Computed values

crystal, symmetry, system, observed, theory, result
Ge2 Sn1 Sr1, P4/mmm, "wavelength: 532, thickness: 10", -, "PBEsol, for the best-conducting or the mean polarisation", lowest plasmon energy (best-conducting or mean polarization) 13.82 eV
Cu2 Li1 O4 V1, P-42m, "temperature: 900, carriers: electrons, doping: 19", -, r2SCAN's bands with HSE06's correction to the gap (with spin-orbit coupling), computed electronic band gap Eg with SOC included 2.10 eV
Cs1 S8 W4, P-6m2, -, -, r2SCAN+rVV10, average volume per atom 24.3 A^3/atom
Ag1 O2 Sc1, P63/mmc, -, -, r2SCAN, hole effective mass in the heaviest direction 3.53 mₑ; splitting between the top two valence bands at the VBM 0.29 eV; minimum energy separation to the next conduction band for states near the CBM 1.22 eV; minimum VB1–VB2 splitting over states near the VBM 0.00 eV; energy of the lowest opposite-spin conduction state above the conduction band minimum 0.00 eV; magnitude of the exchange splitting of the valence band edge 0.00 eV
Al1 Li3, Fm-3m, -, -, anisotropic Eliashberg theory in PBEsol, Tc (aniso. Eliashberg) 1.6 K
Na2 O3 Zn2, C2/m, temperature: 300, -, Boltzmann equation in r2SCAN, "mean κ_lat at room temperature obtained by solving the phonon Boltzmann equation with r2SCAN force constants 4.93 W/mK; relative coherence contribution to the lattice thermal conductivity at room temperature (BTE, r2SCAN) 6 %"
Pb2B2O5, C2/c, -, -, r2SCAN, formation energy from the elements -1.83 eV atom⁻¹
BaCaPt, Pnma, compare: mixture, -, PBEsol against the same mixture, ΔE vs. competing-phase mixture (PBEsol) 13 meV/atom
Ca3 In2 P4, Pnnm, -, -, r2SCAN+rVV10, hole effective mass in the heaviest direction 0.83 mₑ; splitting between the top two valence bands at the VBM 0.16 eV; minimum energy separation to the next conduction band for states near the CBM 0.00 eV; minimum VB1–VB2 splitting over states near the VBM 0.08 eV; energy of the lowest opposite-spin conduction state above the conduction band minimum 0.00 eV; magnitude of the exchange splitting of the valence band edge 0.00 eV
Cu2MnIn, Fm-3m, -, -, r2SCAN, formation energy from the elements -0.06 eV atom⁻¹
Bi1 F1 Po1, R-3m, -, -, vdW-DF-cx, magnetization M 0.00 μB per atom
CaGeS2, P21/m, -, -, r2SCAN, effective hole mass mh* along the direction of smallest mass 0.14 mₑ; hole effective mass in the heaviest direction 2.29 mₑ; hole DOS mass 0.60 mₑ; splitting between the top two valence bands at the VBM 1.51 eV; minimum VB1–VB2 splitting over states near the VBM 1.34 eV; magnitude of the exchange splitting of the valence band edge 0.00 eV
Cd2 I1 P1, Pna21, -, -, HSE06, computed direct gap Eg^dir 2.05 eV
β-MoB, Cmcm, -, -, r2SCAN, magnetization M 0.00 μB per atom
I1 Te1 Zr1, P-1, -, -, r2SCAN+rVV10, computed VBM–CBM gap 0.00 eV
ZrP2, Pnma, -, density 5.098 g/cm³ (X-ray), r2SCAN+rVV10, density ρ 5.07 g/cm^3; energy relative to the most stable decomposition products -65 meV/atom; cohesive energy (E_coh) 5.47 eV atom⁻¹; DOS(EF) 0.13 per eV per atom
Br5 Li1 Pb2, Pbam, -, -, r2SCAN+rVV10, density ρ 6.04 g/cm^3; cohesive energy (E_coh) 3.11 eV atom⁻¹
Al2 La5 Mg1, Amm2, -, -, PBEsol, formation energy from the elements -0.19 eV atom⁻¹
Ti2CS, P63/mmc, -, bulk modulus 145 GPa (sound velocities), "PET-OMAD, Reuss's bound at 300 K (on a structure that the potential relaxed and DFT didn't)", Reuss-averaged bulk modulus BR at room temperature (ML potential) 174 GPa
TlAgTe, Pnma, -, -, r2SCAN, ε_inf 15.33
Br6 Ge2 Ra1, P4/mmm, -, -, r2SCAN+rVV10, density ρ 4.37 g/cm^3; energy relative to the most stable decomposition products 78 meV/atom; cohesive energy (E_coh) 3.21 eV atom⁻¹
beta-NaFeO2-type LiInSe2, -, -, -, r2SCAN, magnetization M 0.00 μB per atom
Bi2 I5 La1 Te2, Pm, -, -, r2SCAN with spin-orbit coupling, "αR (CBM, r2SCAN) 2.42 eV Å; proportion of conduction band edge spin polarization along one axis, r2SCAN meta-GGA 50 %; r2SCAN overall share of conduction-band-edge spins along a single axis 50 %; valley splitting energy at the top of the valence band with the r2SCAN meta-GGA 0.000 meV"
Ca1 N2, I4/mmm, -, -, r2SCAN, min. optical phonon freq. 278 1/cm; highest Γ-point phonon frequency without LO–TO splitting 1570 1/cm; phonon ω_rms 578 1/cm